DFT results

RPBE//rev-vdW-DF2 run on NH₂ on N(CH₃)₂-precovered Mo(110) (2.7 N(CH₃)₂/nm²), 1.12 nm² cell (remark: the same calculation in rev-vdW-DF2 missed its lab check on clean surfaces) finished: E_form using NH₃ gas and H₂ gas as references = -0.69 eV, change in adsorption energy relative to the clean surface (positive = weaker binding) = 0.04 eV
r2SCAN meta-GGA run on Ga vacancy near the interface of Al2O3 on GaN(0001), 0.8 Å into the GaN from interface 1, the Ga face, (0001), of GaN against Al2O3, at a site bonded to 3 N + 1 O, Fermi level at the VBM of GaN, against α-Ga (remark: one site in one model; not checked against measurements) finished: ΔEf, charge state -1 = 7.79 eV
r²SCAN+rVV10//rev-vdW-DF2 run on SiCl2N(C(CH3)(NCH3))(CH3) adsorbed on Ni/Si-terminated NiSi(010) (axes b < a < c) (remark: the same calculation in rev-vdW-DF2 missed its lab check) finished: formation energy referenced to gas-phase CH₄, NH₃, SiH₄, HCl and H₂ = 0.11 eV
rev-vdW-DF2 run on CHNH adsorbed on Si-terminated C49-TiSi2(021) (axes a < c < b) (remark: this method missed its lab check) finished: formation energy w.r.t. CH₄(g) + NH₃(g) + H₂(g) = 1.02 eV
optB88-vdW//rev-vdW-DF2 run on Rh(CH₂CHCH₂)(CO) adsorbed on Si-terminated MnP-type RhSi(011) (axes b < a < c) (remark: the same calculation in rev-vdW-DF2 missed its lab check) finished: energy of formation from Rh(s), CH₄(g), H₂O(g) and H₂(g) = 3.01 eV
HSE06 (relaxed in HSE06) run on fluorine-on-oxygen substitutional defect in amorphous indium-gallium-zinc oxide (In:Ga:Zn molar ratio of 5:1:6), mean over sites, Fermi level at the conduction band minimum, against ½F2 and ½O2 (remark: a learned potential made the glass; not checked against measurements; some sites trap no further electrons; some of its traps are shallow in r2SCAN, and may ionise in a larger cell) finished: ΔEf (charge -1) = 0.52 eV
RPBE//rev-vdW-DF2 run on CH₂NC_ads on cobalt (0001) (remark: the same calculation in rev-vdW-DF2 missed its lab check) finished: formation energy w.r.t. CH₄(g) + NH₃(g) + H₂(g) = 4.25 eV
rev-vdW-DF2 run on Al(CH₃)₃F adsorbed on the Al-terminated Al₃Ta(110) surface (remark: this method missed its lab check) finished: energy of formation from Al(s), CH₄(g), HF(g) and H₂(g) = -0.81 eV
r²SCAN+rVV10//rev-vdW-DF2 run on SiHOC(CH₃)(CHC(CH₃)(O)) adsorbate on the Si-terminated PtSi(011) slab (bulk lattice constants b < a < c) (remark: the same calculation in rev-vdW-DF2 missed its lab check) finished: formation energy w.r.t. CH₄(g) + H₂O(g) + SiH₄(g) + H₂(g) = 2.70 eV
r2SCAN meta-GGA run on interstitial H near the interface of HfO₂/SiO₂ on Si(110), 2.7 Å into the amorphous SiO2 from interface 3, the second interface of SiO2 with HfO2, bonded to 1 O at charge +1, bonded to 2 Hf at charge -1, Fermi level at the VBM of Si, against H2 molecules (remark: one site in one model; not checked against measurements) finished: ΔEf, charge state 0 = 2.25 eV
r²SCAN+rVV10//rev-vdW-DF2 run on CH₂C(C)O_ads on ruthenium (0001) (remark: the same calculation in rev-vdW-DF2 missed its lab check) finished: formation energy w.r.t. CH₄(g) + H₂O(g) + H₂(g) = 3.40 eV
optB88-vdW//rev-vdW-DF2 run on OH adsorbate on the NiAl(110) slab with mixed Al–Ni termination and a pre-existing O adlayer of 10.7 atoms/nm², 0.94 nm² cell (remark: the same calculation in rev-vdW-DF2 missed its lab check on clean surfaces; the surface itself rearranges; an adsorbed state may be short-lived) finished: E_form using H₂O gas and H₂ gas as references = -1.29 eV, change in adsorption energy relative to the clean surface (positive = weaker binding) = -0.48 eV